titanite-type CaGe₂O₅ [C2/c], Mg_Ge (4-fold site), 25% Mg; r2SCAN; calculated widest DOS gap near the Fermi level EF 2.551 eV; calculated electronic gap between occupied and empty levels 0.000 eV
cubic CuGaY₂ [Fm3̄m], (110) surface plane, 7.4 Å film; r2SCAN; average distance from each atom to its closest neighbor 2.957 Å; slab thickness between the outermost nuclei 5.219 Å; separation of the closest pair of atoms 2.809 Å
GeSSe [P21/c]; rev-vdW-DF2; calculated Eg 1.3 eV
MgYAl [P-62m]; r2SCAN; density of states within about 0.2 eV of the Fermi energy 0.220 states/eV per atom
monoclinic Al₁₀Co₄TaTi [C2/m]; SevenNet-0 (machine-learned potential); volume per atom 14 Å³ per atom
hexagonal FeGeNi [P6̄2m]; r2SCAN+rVV10; density of states within about 0.4 eV of the Fermi energy 0.651 states/eV per atom; electron spin polarization in an energy window around EF -49.43 %; maximum atom-resolved spin moment 2.696 μB
tetragonal Al₅As₆Ga [P4̄m2], Ge_Ga, 1 in 4; r2SCAN+D3(BJ); calculated widest DOS gap near the Fermi level EF 1.171 eV; calculated electronic gap between occupied and empty levels 0.000 eV
tetragonal Al₄Co₂CuRu [I4/mmm]; HSE06; calculated Eg 0.0 eV
trigonal Al₃Ni₂Ru [P3̄m1], Al_Ru⁰, 36-atom cell, from the pure elements; HSE06 (remark: doubtful: it includes the strain energy of another functional's geometry); defect formation enthalpy ΔHf 1.7 eV
monoclinic AuLiP₂ [Cc], Pd_Au, 1 in 10; HSE06; calculated widest DOS gap near the Fermi level EF 0.323 eV; calculated electronic gap between occupied and empty levels 0.000 eV
B2 InRh; rSCAN; density of states within about 0.4 eV of the Fermi energy 0.488 states/eV per atom
rhombohedral SeSiY₂ [R3̄m], (112̄0) surface plane, 12.1 Å film; PBEsol; density of states within about 0.2 eV of the Fermi energy 0.425 states/eV per atom
tetragonal Ga₃V₅ [I4̄m2], Va_Ga⁰ (next to 2 Ga and 10 V), 32-atom cell; HSEsol; density of states within about 0.4 eV of the Fermi energy 0.486 states/eV per atom
rhombohedral AlCu₇ [R3̄m], (112̄0) surface plane, 3.9 Å film; HSE06; density of states within about 0.2 eV of the Fermi energy 0.255 states/eV per atom
monoclinic F₅SrY [C2/c], Ti_Y, 1 in 4; r2SCAN (remark: doubtful: two programs disagree under PBEsol); ΔE_sub 3.5 eV
tetragonal Bi₂Mg₄N [I4/mmm], (100) surface plane, 4.3 Å film; r2SCAN (remark: doubtful); WF 4.3 eV